Simulation summary

Compound	Space group	System	Theory	Result
Co$_{3}$Ru$_{3}$Mo$_{2}$	P-6m2	neutral Mo vacancy (VMo) (site 1 of 2), 24-site supercell	rMS-RPBEl	average DOS within approximately ±0.4 eV of the Fermi level 1.015 states/eV per atom; spin polarization near the Fermi level -17.85 %; cell spin magnetic moment 11.74 Bohr magnetons; maximum atom-resolved spin moment 1.445 Bohr magnetons
Ir$_{3}$VY$_{2}$	R-3m	neutral Ir vacancy (Vac$_{\mathrm{Ir}}$), 24-site supercell	HSE06	average DOS within approximately ±0.4 eV of the Fermi level 0.447 states/eV per atom
Ti$_{4}$C$_{2}$AsSe	P-6m2	neutral Ti vacancy (VTi) (site 2 of 2), 32-site supercell	r2SCAN	average DOS within approximately ±0.4 eV of the Fermi level 0.475 states/eV per atom
Fe$_{4}$MnSc	F-43m	-	HSE06	average DOS within approximately ±0.4 eV of the Fermi level 0.605 states/eV per atom; spin polarization near the Fermi level -52.16 %; maximum atom-resolved spin moment 4.194 Bohr magnetons